Simulation summary

With r²SCAN with HSE06 band edges, we obtain for AlCa on amorphous Al2O3 (remark: a learned potential made the glass; doubtful) a p-type SBH of 5.15 eV.
Calculations on a Pt3Cu electrode on amorphous ZrO2 with r²SCAN with HSE06 band edges (remark: a learned potential made the glass; doubtful) yield a p-type SBH of 2.97 eV.
Calculations on an Ag electrode on amorphous SiO2 with r²SCAN with HSE06 band edges (remark: a learned potential made the glass; doubtful) yield a p-type SBH of 5.25 eV.
With r²SCAN with hybrid band edges, we obtain for amorphous Sc0.7Y0.3O0.91N0.39 on 4H-SiC (remark: a learned potential made the glass) a hole tunneling barrier of 0.716 eV.